Calculated properties

| crystal | case | functional | remark | result |
|---|---|---|---|---|
| the aqueous cleavage of the Al-N bond of Al(OH)2(H2O)-NHAl(OH)2(H2O) (a cluster model of AlN) by HBr | 3 further explicit waters, etchant at 1 mol/L, its parts already together, a path on which the metal first binds the new group | LC-ωPBE-D3(BJ)/SMD//B3LYP-D4 | this method missed its lab check; includes the metal's uptake of water; the metal may hold too few waters; forms with a further bridge, which can be much lower, were left out | Gibbs free energy of the reactant complex relative to the separated reactants at 25 °C -43.9 kJ mol⁻¹; Gibbs free energy change at 25 °C from the separated reactants to transition state 1 (Al-Br bond-forming step) -10.3 kJ mol⁻¹; ΔG(INT) relative to isolated reactants (bond unbroken, new metal-bound group other than H₂O, T = 25 °C) -19.7 kJ mol⁻¹; G<sub>rel</sub>(TS2) at 25 °C (Al–N bond rupture, isolated reactants = 0) 35.2 kJ mol⁻¹; G<sub>rel</sub> of the product complex (25 °C, reference: infinitely separated reactants) -55.4 kJ mol⁻¹ |
| breaking of the silicon-hydrogen bond in SiH(GeH<sub>3</sub>)(OH)-H (a molecular model of SiGe) by the F⁻ ion in water | 3 further explicit waters, etchant at 1 mol/L, associative path | DLPNO-CCSD(T)/CBS//B3LYP-D4 plus ωB97M-V/SMD solvation | this method missed its lab check; no saddle was found, so a constrained structure stands in for it | Gibbs free energy change at 25 °C from the separated reactants to transition state 1 (Si-F bond-forming step) 51.9 kJ mol⁻¹; G<sub>rel</sub>(TS2) at 25 °C (Si–H bond rupture, isolated reactants = 0) 93.4 kJ mol⁻¹ |
| a shorted capacitor of tetragonal (P4mm) PbZr0.5Ti0.5O3 (001) between VN(001) electrodes | 17 cation planes thick, ending in (Zr,Ti)O2, ordered alloy, rock-salt VN strained to fit the film, abrupt single-domain model, planes counted from the interface that the polarization points away from | r2SCAN+rVV10 | not checked against measurements | mean net Bader charge on the cations of cation layer 1 2.44 e; mean net Bader charge on the cations of cation layer 2 1.41 e; mean net Bader charge on the cations of cation layer 3 2.46 e; mean net Bader charge on the cations of cation layer 4 1.40 e; mean net Bader charge on the cations of cation layer 5 2.46 e; mean net Bader charge on the cations of cation layer 6 1.40 e |
| bare MgO(100) | ordered monolayer of the amine C8H19N (R-NH2 → RNH2*, R = octyl), 3.79 molecules per nm², 1 per cell | rev-vdW-DF2 | this kind of calculation missed its lab check | coating thickness t (highest atom of the surface before coating to highest atom of the monolayer, H ignored) 8.9 angstrom |
| GaAs | Nb<sub>Ga</sub>, in its lowest form at each charge | DD-r2SCAN | - | relaxation volume (charge state +1, electron reservoir at the VBM) 9.5 Å^3; ΔV<sub>rel</sub> (q = +1, E<sub>F</sub> = E<sub>C</sub>) 27.8 Å^3; minimum dE_f/dε over defect orientations for biaxial tensile strain in the (001) plane, q = +1, E<sub>F</sub> at the VBM -61 meV/%; upper bound over defect orientations of the formation energy change per unit tensile biaxial strain in the (001) plane, charge +1, Fermi level at VBM -32 meV/%; dE_f/dε for uniaxial stress ∥ [110] (ε > 0 in tension, q = +1, E<sub>F</sub> = E<sub>VBM</sub>, min. over orientations) -30 meV/%; maximum strain derivative of the defect formation energy over orientations, uniaxial tension along [110], charge state +1, Fermi level at the VBM -16 meV/% |
| the reaction SiH4* → SiH3* + H* on Si-terminated Mo3Si(110) precovered with 3.7 N(CH3)2 per nm² | 1.35 nm² cell | optB88-vdW//rev-vdW-DF2 | not checked against measurements; the layer rearranges into a higher form than its reference, and a lower one may exist; the search may have missed a lower arrangement of the layer | reaction energy for separately adsorbed reactants and products 0.37 eV |
| reaction Ru(CH3)Cp(CO)2* → Ru(CH3)(CO)2* + (Cp)* on Ru(0001) precovered with 7.5 CO per nm² | 1.59 nm² cell | RPBE//rev-vdW-DF2 | the barrier may be too high, as the path starts above the reactants' lowest state; the path may rise further; only an estimate, as no saddle converged | E<sub>TS</sub> − E(gas-phase reactant) 3.26 eV |
| Langmuir–Hinshelwood step CH<sub>3</sub>OH* + F* → CH<sub>3</sub>O* + HF* on the (111) surface of Rh precovered with 9.9 F per nm² | 1.01 nm² cell | harmonic transition-state theory on RPBE//rev-vdW-DF2 | an adsorbed state may be short-lived | log10 k<sub>b</sub> (s⁻¹ per site, unit coverages) at 300 °C 4.1 |